RPBE//rev-vdW-DF2 gives AlH2(hfac) adsorbed on Al/Cu-terminated η2-CuAl(001) (axes b < c < a) (hfac: hexafluoroacetylacetonate) (remark: the same calculation in rev-vdW-DF2 missed its lab check on binding energies) a harmonic free energy of adsorption at 10 Pa (200 °C) of -0.12 eV, a harmonic free energy of adsorption at 10 Pa (300 °C) of 0.19 eV and a harmonic free energy of adsorption at 10 Pa (400 °C) of 0.50 eV.

optB88-vdW//rev-vdW-DF2 gives Rh(MeCp)(chd) adsorbed on Rh(100) (chd: 1,3-cyclohexadiene) (remark: the same calculation in rev-vdW-DF2 missed its lab check on binding energies; an adsorbed state has a lower form, perhaps behind a barrier) a harmonic free energy of adsorption at 10 Pa (200 °C) of -0.45 eV, a harmonic free energy of adsorption at 10 Pa (300 °C) of -0.18 eV and a harmonic free energy of adsorption at 10 Pa (400 °C) of 0.09 eV.

optB88-vdW//rev-vdW-DF2 gives C2H4 adsorbed on Al-terminated Ni2Al3(10-11) (remark: the same calculation in rev-vdW-DF2 missed its lab check on binding energies) a harmonic free energy of adsorption at 10 Pa (200 °C) of -0.50 eV, a harmonic free energy of adsorption at 10 Pa (300 °C) of -0.25 eV and a harmonic free energy of adsorption at 10 Pa (400 °C) of 0.00 eV.